First-principles data

formula & space group & theory & result & measured \\
\hline
orthorhombic Ti$_{4}$CuAu$_{3}$ & #59 & r2SCAN meta-GGA & theoretical density 10.84 g/cc; ΔE vs. competing phases 14 meV atom⁻¹; atomization energy per atom 4.50 eV per atom; total density of states (TDOS) at E$_{F}$ 0.66 per eV per atom & - \\
Mg3B14C6N8 & P-3 & r2SCAN meta-GGA & theoretical density 2.31 g/cc; ΔE vs. competing phases 106 meV atom⁻¹; atomization energy per atom 6.39 eV per atom & - \\
rhombohedral YInTe$_{2}$ & #166 & r2SCAN+rVV10 & theoretical density 5.70 g/cc; ΔE vs. competing phases 17 meV atom⁻¹; atomization energy per atom 4.13 eV per atom & - \\
monoclinic potassium metazirconate & #12 & r2SCAN meta-GGA & theoretical density 3.89 g/cc; ΔE vs. competing phases -28 meV atom⁻¹; atomization energy per atom 5.34 eV per atom & K2ZrO3 (Pnma): density 3.3 g/cm³ (single crystal, X-ray density, X-ray diffraction) \\